First-principles data

crystal, symmetry, case, method, remark, result
orthorhombic SrSbBr(100) surface, "Fdd2, #43", 6.2 Å film, PBE0@PBE, "doubtful: the cells may differ in a second way, such as a distortion that only some of them made, so their differences needn't come from the stated change", conduction band minimum below the vacuum level 3.44 eV
hexagonal MoP(112̄0) surface, -, 11.2 Å film, DFT-PBEsol, -, DOS within ~0.2 eV of EF 0.736 states/eV per atom